Pb3Sn2S4Se (Imm2, no. 44), neutral interstitial lead (Pb_i), 30-atom host supercell, chemical potentials taken from the elemental phases | BEEF-vdW | E_f 1.85 eV
Ge2Si5 (Cm), neutral Ge vacancy (site 2 of 4), 42-atom cell, Si-rich | r²SCAN | E_f 3.27 eV
Mo-Pd-Al compound MoPd6Al (P4/mmm, no. 123), neutral vacancy on the palladium sublattice (VPd) (next to 4 Al and 8 Pd), 32-atom host supercell, chemical potentials taken from the elemental phases | r²SCAN (remark: doubtful: it includes the strain energy of another functional's geometry) | E_f 1.56 eV
barium gold germanide (Ba2Au6Ge3) (P31m, no. 157), neutral antisite germanium on the gold sublattice (GeAu) (4-fold site), 33-atom host supercell, chemical potentials taken from the elemental phases | PET-MAD-S 1.6 (machine-learned potential) | E_f 0.30 eV
rubidium cobalt selenide (Rb2CoSe2) (Ibam, no. 72), neutral interstitial cobalt (Co_i), 30-atom host supercell, chemical potentials taken from the elemental phases | r2SCAN+rVV10 (remark: not the ground state; doubtful: it includes the strain energy of another functional's geometry) | E_f 1.93 eV
Y6SiAs2Se3 (C2/m), neutral As vacancy, 36-atom cell, from the pure elements | r²SCAN | E_f 4.35 eV
La2AsTe (P4/mmm, no. 123), neutral interstitial tellurium (Te_i), 32-atom host supercell, chemical potentials taken from the elemental phases | LDA (remark: doubtful: it includes the strain energy of another functional's geometry) | E_f 0.19 eV
Mg-Pd-Zn compound MgPd5Zn2 (I4/mmm, no. 139), neutral antisite zinc on the magnesium sublattice (ZnMg), 32-atom host supercell, chemical potentials taken from the elemental phases | HSE (remark: doubtful: it includes the strain energy of another functional's geometry) | E_f 0.65 eV
manganese cobalt silicide (MnCo2Si) (P4/mmm, no. 123), neutral vacancy on the manganese sublattice (VMn), 32-atom host supercell, chemical potentials taken from the elemental phases | r2SCAN+rVV10 | E_f 3.19 eV
Mg4CdZnSe6 (P2/m), neutral Se vacancy (site 2 of 4), 48-atom cell, from the pure elements | r²SCAN | E_f 2.71 eV
calcium platinum phosphide (CaPt3P) (Pm, no. 6), neutral antisite platinum on the calcium sublattice (PtCa), 30-atom host supercell, chemical potentials taken from the elemental phases | HSE (remark: doubtful: it includes the strain energy of another functional's geometry) | E_f 3.14 eV
LaHf2Pd9 (P4/mmm), neutral La-on-Pd antisite (site 3 of 4), 24-atom cell, from the pure elements | MACE-MPA-0 (machine-learned potential) | E_f 3.70 eV